First-principles data

Formula, Case, Functional, Remark, Result
bare TiN(100), "reaction [C4H9S]* + Ru(EtCp)(dmpd) → dmpd* + [C4H9S]Ru(EtCp) (Ru(EtCp)(dmpd) = (2,4-dimethylpentadienyl)(ethylcyclopentadienyl)ruthenium) at a full inhibitor layer of butanethiol (bound by BuSH → C4H9S* + ½ H2; 5.6 per nm²), less one molecule per cell,, 1.78 nm² cell", rev-vdW-DF2//r2SCAN+rVV10, "not checked against measurements; from a constrained structure, not a true saddle; its electronic state is in doubt; the reference layer relaxed to a lower form", activation barrier (from the adsorbed state) 6.08 eV
α-cristobalite SiO2(101) surface with 4.9 single silanols/nm², "etch step (*NH)(*O)2SiF + HF(g) + H2O(g) → (*NH)(*O)SiF2 + *OH + H2O(g) (HF breaking the Si-O back bond, with H2O as the proton's relay; NH in place of one of the site's O neighbours), simulation box with 1.63 nm² in-plane area", r2SCAN+rVV10, this method missed its lab check on barriers, activation barrier (from the adsorbed state) 1.16 eV; transition-state energy (relative to the separated reactants) -0.11 eV; reverse barrier (from the adsorbed products) 0.46 eV
adsorbate-free monoclinic HfO2(-111), "reaction Hf(NMe2)3* → Hf(NMe2)2* + NMe2* (further dissociation; following Hf(NMe2)4 → Hf(NMe2)3* + NMe2*; the grafted Hf is bonded to three O of the surface), slab model with a 1.31 nm² lateral cell", rev-vdW-DF2//r2SCAN+rVV10, not checked against measurements, activation barrier 1.67 eV; reverse barrier 0.39 eV
unpassivated surface of amorphous InGaZnO4, "etch step COF2(g) → COF (on 1 Ga and 1 O) + F (on 2 Zn) (COF2 breaking its C-F bond), simulation box with 1.16 nm² in-plane area", RPBE//r2SCAN+rVV10, not checked against measurements; a higher saddle may lie on the way; one patch of a glass that a learned potential made; the path starts from an adduct; the saddle covers only a later part of the step, activation barrier (from the adsorbed state) 0.27 eV; transition-state energy (relative to the separated reactants) 0.50 eV; overall barrier (largest rise from any state to a later one) 0.50 eV
Si(111):H with one H bonded to each outermost Si, "reaction Si-H* + MoO2Cl2 → Si-MoO2Cl* + HCl (ligand exchange on a hydrogen-ended surface), slab model with a 1.15 nm² lateral cell", rev-vdW-DF2//r2SCAN+rVV10, not checked against measurements, "activation barrier (from the adsorbed state) 1.44 eV; transition-state energy (relative to the separated reactants) 1.15 eV; reverse barrier (from the adsorbed products) 0.74 eV; overall barrier (largest rise from any state to a later one, desorption included) 1.44 eV"
"amorphous Si3N4 with 4.3 NH2 and 4.3 NH per nm², carrying the product of RuO4 → RuO4* (with new covalent bonds)", "reaction RuO2(μ-O)2* + H2 → (RuO2(μ-O)2·H2)* (with its H-H bond parted), 1.16 nm² of surface per supercell", rev-vdW-DF2//r2SCAN+rVV10, not checked against measurements; a spin crossing wasn't calculated; its edge-sharing tetrahedra may be unusually reactive; one patch of a glass that a learned potential made; the precursor's own reaction is doubtful; the slab has a lower form, activation barrier (from the adsorbed state) 0.54 eV; transition-state energy (relative to the separated reactants) 0.45 eV
clean Si(001)-(2×1) with one C substituted at the closest like top-layer site that is not bonded to the reaction site, "reaction GeH4(g) → GeH3* + H* (dissociative adsorption) at the two atoms of one dimer (bare Si and bare Si), slab model with a 2.36 nm² lateral cell", HSE06-D3(BJ)//r2SCAN+rVV10, r2SCAN+rVV10 missed its lab check on barriers, activation barrier (from the adsorbed state) 0.28 eV; transition-state energy (relative to the separated reactants) -0.22 eV; reverse barrier 2.26 eV
Si(110) surface with all other surface sites capped by H, "reaction SiH4(g) → SiH3* + H* (dissociative adsorption; SiH3 goes to the Ge atom and H to the Si atom) at two bonded surface atoms (bare Si and bare Ge), slab model with a 1.25 nm² lateral cell", HSE06-D3(BJ)//r2SCAN+rVV10 with a CCSD(T) cluster correction, r2SCAN+rVV10 missed its lab check on barriers, activation barrier (from the adsorbed state) 0.57 eV; transition-state energy (relative to the separated reactants) 0.23 eV; reverse barrier 2.35 eV; overall barrier (largest rise from any state to a later one) 0.57 eV
"F/H-terminated AlN(10-10) (one F per surface Al, one H per surface N)", "etch step *NH + HBr(g) → Br (on 1 Al) + *NH-H (HBr splitting its H-Br bond), simulation box with 0.93 nm² in-plane area", RPBE//r2SCAN+rVV10, not checked against measurements, activation barrier (from the adsorbed state) 2.53 eV; transition-state energy (relative to the separated reactants) 2.56 eV; reverse barrier 0.16 eV; overall barrier (largest rise from any state to a later one) 2.56 eV
bare monoclinic ZrO2(-111), "etch step SF6(g) → F (on 1 Zr) + F (on 2 Zr) + SF4 (on 1 Zr), where the SF4 is held only through its F, with no bond from its S to the surface (SF6 breaking its S-F bond), 1.33 nm² cell", HSE06-D3(BJ)//r2SCAN+rVV10, not checked against measurements; its electronic state is in doubt; the path was followed in a higher electronic state, activation barrier (from the adsorbed state) 2.58 eV; transition-state energy (relative to the separated reactants) 2.19 eV; reverse barrier 2.03 eV; overall barrier (largest rise from any state to a later one) 2.58 eV
bare Mo(110), "reaction Al(iBu)3 → Al(iBu)2* + iBu* (Al(iBu)3 = triisobutylaluminium), 1.54 nm² cell", rev-vdW-DF2//r2SCAN+rVV10, r2SCAN+rVV10 missed its lab check on barriers, activation barrier (from the adsorbed state) 0.05 eV; transition-state energy (relative to the separated reactants) -2.54 eV
a-Al2O3 slab with 7.2 surface OH per nm², "reaction OH* + tBuCOOH → O2CtBu* + H2O (tBuCOOH = pivalic acid), 1.11 nm² of surface per supercell", rev-vdW-DF2//r2SCAN+rVV10, r2SCAN+rVV10 missed its lab check on barriers; includes a surface proton's move; one patch of a glass that a learned potential made; the slab has a lower form, activation barrier (from the adsorbed state) 0.40 eV